{"formula": "bare Ag(111) following hydrogen adsorption, 20.8 × 10¹⁴ cm⁻² H added", "case": "reaction 1/2 H2(g) → H(surface), cell area 0.86 nm²", "xc": "r2SCAN+rVV10", "remark": "this method missed its lab check; a rebuilt layer, which a real surface needn't reach", "mean energy change of the reaction on going from zero to this coverage [eV]": 0.28, "mean energy change of the reaction on going from 13.9 nm⁻² to this coverage [eV]": 0.50}